| Compound | Space group | Functional | Result |
|---|---|---|---|
| Y-Ru-Ga compound Y$_{3}$RuGa$_{3}$ | C2/m | r2SCAN | average Y Bader charge 1.60 e; average Ru Bader charge -1.36 e; average Ga Bader charge -1.15 e |
| La-Ru-Ag compound La$_{4}$Ru$_{2}$Ag$_{3}$ | C2/c | r2SCAN | average La Bader charge 1.19 e; average Ru Bader charge -1.20 e; average Ag Bader charge -0.79 e |
| ZnNi2IrO6 | R3 | r²SCAN+U | average Zn Bader charge 1.41 e; average Ni Bader charge 1.37 e; average Ir Bader charge 2.17 e; average O Bader charge -1.05 e |
| V$_{2}$CrSi (vanadium chromium silicide) | P4$_{2}$/mmc | r2SCAN | average V Bader charge 0.58 e; average Cr Bader charge 0.14 e; average Si Bader charge -1.30 e |